First-principles data

Crystal  Symmetry  Functional  Result
TiVRe2  Fm-3m  r2SCAN  crystallographic density D_x 13.66 g cm⁻³; energy above the lowest-energy combination of other phases 11 meV atom⁻¹; cohesive energy per atom 6.56 eV per atom; DOS at E_F 0.50 per eV per atom
Ca16AgSi7O32  Cm  r2SCAN  crystallographic density D_x 3.10 g cm⁻³; energy above the lowest-energy combination of other phases 45 meV atom⁻¹; cohesive energy per atom 5.96 eV per atom